DFT results

* monoclinic In2S5 [No. 9], neutral sulfur monovacancy (VS) (site 3 of 5), 28-atom cell, In-rich growth conditions: AM05 (remark: doubtful: it includes the strain energy of another functional's geometry) formation enthalpy -0.09 eV
* CdHgSSe [Cm], neutral S vacancy (site 4 of 4), 32-atom cell, from the pure elements: r2SCAN meta-GGA formation enthalpy 1.91 eV
* orthorhombic CsKCdSn [No. 38], neutral native cesium interstitial (Cs_{i}), 32-atom supercell, referenced to the pure elements: r2SCAN meta-GGA formation enthalpy 0.71 eV
* rhombohedral ordered Hg0.5Mg0.5Te [No. 160], neutral antisite tellurium on the mercury sublattice (TeHg), 28-atom supercell, referenced to the pure elements: r2SCAN meta-GGA (remark: doubtful) formation enthalpy 1.56 eV
* tetragonal Ba2NiO4 [No. 139], neutral native barium interstitial (Ba_{i}), 35-atom supercell, referenced to the pure elements: DFT (PBEsol) formation enthalpy 0.52 eV
* rhombohedral Hf4C3S [No. 166], neutral interstitial hydrogen (H_{i}), 32-atom supercell, referenced to the pure elements: HSE06 hybrid DFT (remark: doubtful: it includes the strain energy of another functional's geometry) formation enthalpy 1.22 eV
* tetragonal Ti8Sn [No. 139], neutral antisite tin on the titanium sublattice (SnTi) (next to 2 Sn and 10 Ti), 27-atom cell, Sn-rich growth conditions: HSE06 hybrid DFT (remark: doubtful: it includes the strain energy of another functional's geometry) formation enthalpy -0.64 eV
* trigonal Hf2TaS2Se4 [No. 156], neutral antisite tantalum on the hafnium sublattice (TaHf) (next to 3 S and 3 Se), 36-atom supercell, referenced to the pure elements: vdW-DF3-opt2 (remark: doubtful: it includes the strain energy of another functional's geometry) formation enthalpy 1.87 eV